Simulation summary

Compound	Case	Functional	Remark	C_Q(¹¹⁵In) [MHz]
InGaZnO4 quenched into the amorphous state at 270 K ps⁻¹	In atom (bonded to 5 O and 1 H; to 5 O without the defect; 1.77 Å from the defect) at interstitial H (charge -1; as H on metal; nearest metals Zn at 1.6 Å, In at 1.8 Å, Ga at 2.5 Å, Zn at 3.0 Å and In at 3.2 Å)	LAK on r2SCAN geometries	such values missed their lab check, which had only other elements; a learned potential made the glass; usually not the lowest form at this charge	-251